Computed values

NbRuCo4 [F-43m], tantalum substitutional on niobium (Ta(Nb)), 1 in 4 | PBEsol | lattice constant a: 6.589 Å | mean distance from the doped site to its 16 nearest neighbours: 2.761 Å | change in volume per atom: -0.116 %
Fe2Pd6Au [Fmmm], neutral palladium antisite on the iron site (Pd(Fe)), 27-atom cell | PBEsol | density of states within about 0.4 eV of the Fermi level: 0.865 states/eV per atom | spin polarisation near the Fermi level: -36.27 % | largest spin moment on one atom: 3.266 μB
LiRaFeF6 [P312], (11-20) surface, 5.3 Å film | PBEsol | surface energy: 0.4 J/m2
Ba3SiO [Pnma], sulfur substitutional on oxygen (S(O)), 1 in 8 | LDA (remark: doubtful: it includes the strain energy of another functional's geometry) | substitution energy: 2.3 eV
RbK7H2Cl2Br4 [Cm] | r2SCAN (remark: doubtful: two programs disagree under PBEsol) | hole mass (harmonic mean over directions): 5.104 m_e
silver aluminium telluride (AgAlTe2) [I-42d], bismuth substitutional on tellurium (Bi(Te)), 1 in 16 | r2SCAN | lattice constant a: 6.386 Å | lattice constant c: 12.13 Å | mean distance from the doped site to its 4 nearest neighbours: 2.797 Å | change in volume per atom: 0.572 %
TiWN2 [P3m1] | PBEsol+SOC | density of states within about 0.4 eV of the Fermi level: 0.590 states/eV per atom
PdAu2In6 [Immm] | SG4 | density of states within about 0.2 eV of the Fermi level: 0.325 states/eV per atom
MgCu3Ga2 [P6_3/mmc], (10-10)-oriented surface, 10.8 Å film | r2SCAN | work function: 4.6 eV
Ba3MgO [Pm-3m] | r2SCAN | volume: 35 Å³/atom
BaTi2Nb2O6 [P4/mmm], neutral oxygen self-interstitial (O(i)), 33-atom cell | HSE03 | calculated gap between filled and empty levels: 0.000 eV
MgAu6Ge [P4/mmm], arsenic substitutional on germanium (As(Ge)), 1 in 4 | LDA (remark: doubtful: it includes the strain energy of another functional's geometry) | substitution energy: 0.2 eV